First-principles data

Q: What does HSE06 give for cubic Pb3ZnTe4 (space group P-43m, no. 215)?
A: The onset energy of strong light absorption (abs. coeff. 10/μm) is 2.055 eV, the reflectance (589 nm) is 34.63 %, the RI at 589 nm is 3.773, the extinction coefficient κ (λ = 589 nm) is 0.553, the RI at 193 nm is 1.006 and the extinction coefficient κ (λ = 193 nm) is 1.927.

Q: What does r2SCAN give for TiNb2Ru4Al (space group R-3m) (-2% biaxial strain in the (0001) plane)?
A: The volume per atom is 14.5 A^3/atom.

Task: estimate the PBEsol+DMFT result for CrP (space group I41md).
Answer: highest long-lived on-site d-electron moment in the paramagnetic (PM) phase 0.361 μB, largest unscreened (instantaneous) d-shell local moment 1.905 μB and quasi-particle mass in units of the bare band mass 1.375

Task: estimate the vdW-DF2 result for orthorhombic MgSc2O4 (space group Cmce, no. 64).
Answer: enthalpy of formation -3.60 eV atom⁻¹

Q: What does rev-vdW-DF2 give for SrGe2I6 (space group C2/m) (-1% biaxial strain in the (001) plane) (remark: doubtful)?
A: The directionally averaged hole effective mass (harmonic mean) is 1.014 m0.

Task: estimate the MACE-MPA-0 (machine-learned potential) result for tetragonal Fe2Ni9Sn (space group P4/mmm, no. 123) (remark: without LO-TO splitting).
Answer: highest phonon wavenumber at q = 0 (without LO–TO splitting) 260 cm⁻¹

Task: estimate the PBEsol result for awaruite (Ni3Fe).
Answer: net magnetic moment μ 1.18 Bohr magnetons per atom
Experiment gives it a saturation moment per atom of 1.22 μB (single crystal, 300 K, atomically ordered, volume magnetization).

Q: What does r2SCAN give for hexagonal Hf2CoAl3 (space group P63/mmc, no. 194)?
A: The ρ is 8.534 g/cm^3, the average nearest-neighbor distance is 2.691 Å, the a-axis length is 5.200 Å, the lattice parameter c is 8.258 Å and the Co-site bond length averaged over the 6 nearest neighbours is 2.550 Å.